1. 4H-silicon carbide, Pd-on-Si substitution, 4H polytype, hexagonal (h) Si site, charge +2, no free-carrier scattering, averaged over directions: PBEsol (partly with r2SCAN force constants) + T-matrix and Boltzmann transport (remark: the same calculation in r2SCAN missed its lab check on dopants that give free carriers; the defect's scattering is probably a little low; from a small supercell, whose images affect the defect strongly) κL at 300 K with 1 × 10¹⁷ defects/cm³ 419 W/m·K, lattice thermal conductivity κL (300 K, 1e18 defects/cm³) 384 W/m·K, 300 K lattice thermal conductivity at a defect density of 1E19 cm-3 296 W/m·K, lattice thermal conductivity at 300 K for a defect concentration of 1 × 10²⁰ cm⁻³ 152 W/m·K